{"compound": "BaAg₂In₄", "space_group": "Cmmm, no. 65", "method": "DFT (r2SCAN)", "Ag–Ag nearest-neighbor distance [Å]": 2.75, "nearest-neighbour Ag–In distance [Å]": 2.89, "nearest-neighbour Ba–Ag distance [Å]": 3.63}
{"compound": "LiAg₃Mn₂O₆", "space_group": "C2/m, no. 12", "method": "r2SCAN+U", "nearest-neighbour Mn–O distance [Å]": 1.91, "nearest-neighbour Li–O distance [Å]": 2.06, "nearest-neighbour Ag–O distance [Å]": 2.08}
{"compound": "CuMgPtO4", "space_group": "Imma", "method": "r2SCAN+U", "nearest-neighbour Cu–O distance [Å]": 1.98, "nearest-neighbour Mg–O distance [Å]": 1.98, "nearest-neighbour Pt–O distance [Å]": 2.02}
{"compound": "MgGeWO₆", "space_group": "P-31c, no. 163", "method": "DFT (r2SCAN)", "nearest-neighbour Ge–O distance [Å]": 1.89, "nearest-neighbour W–O distance [Å]": 1.92, "nearest-neighbour Mg–O distance [Å]": 2.16}
{"compound": "Sc2Ir3Si", "space_group": "P63/mmc", "method": "DFT (r2SCAN)", "nearest-neighbour Ir–Si distance [Å]": 2.47, "nearest-neighbour Sc–Ir distance [Å]": 2.81}
{"compound": "Mg₃Ir₂In₃", "space_group": "P-62m, no. 189", "method": "DFT (r2SCAN)", "nearest-neighbour Mg–Ir distance [Å]": 2.75, "nearest-neighbour Ir–In distance [Å]": 2.83}
{"compound": "AuGa", "space_group": "Cmcm", "method": "DFT (r2SCAN)", "nearest-neighbour Au–Ga distance [Å]": 2.60}
{"compound": "ScCo₆P₄", "space_group": "P-6m2, no. 187", "method": "DFT (r2SCAN)", "nearest-neighbour Co–P distance [Å]": 2.17, "nearest-neighbour Sc–P distance [Å]": 2.70}
{"compound": "Ca₂PtSi₂", "space_group": "P4/mbm, no. 127", "method": "DFT (r2SCAN)", "Si–Si nearest-neighbor distance [Å]": 2.46, "nearest-neighbour Pt–Si distance [Å]": 2.54, "nearest-neighbour Ca–Si distance [Å]": 2.94}
{"compound": "BaAu₂F₈", "space_group": "I422, no. 97", "method": "DFT (r2SCAN)", "nearest-neighbour Au–F distance [Å]": 1.93, "nearest-neighbour Ba–F distance [Å]": 2.69}
{"compound": "La₈Co₂Ir", "space_group": "C2/m, no. 12", "method": "DFT (r2SCAN)", "nearest-neighbour La–Co distance [Å]": 2.70, "nearest-neighbour La–Ir distance [Å]": 2.77}
{"compound": "SrRuPF", "space_group": "P4/nmm, no. 129", "method": "DFT (r2SCAN)", "nearest-neighbour Ru–P distance [Å]": 2.33, "nearest-neighbour Sr–F distance [Å]": 2.46}
{"compound": "Ra₂ZnPuO₆", "space_group": "Fm-3m, no. 225", "method": "DFT (r2SCAN)", "nearest-neighbour Pu–O distance [Å]": 2.08, "nearest-neighbour Zn–O distance [Å]": 2.15, "nearest-neighbour Ra–O distance [Å]": 2.99}
{"compound": "Ni₆Co₃S₈", "space_group": "Imm2, no. 44", "method": "DFT (r2SCAN)", "nearest-neighbour Co–S distance [Å]": 2.12, "nearest-neighbour Ni–S distance [Å]": 2.12}
{"compound": "RbCoFeCl₆", "space_group": "C2, no. 5", "method": "r2SCAN+U+rVV10", "nearest-neighbour Fe–Cl distance [Å]": 2.39, "nearest-neighbour Co–Cl distance [Å]": 2.44, "nearest-neighbour Rb–Cl distance [Å]": 3.23}
{"compound": "BaRhAgSb₂", "space_group": "P4/nmm, no. 129", "method": "r2SCAN+rVV10", "nearest-neighbour Rh–Sb distance [Å]": 2.64, "nearest-neighbour Ag–Sb distance [Å]": 2.88, "nearest-neighbour Ba–Sb distance [Å]": 3.54}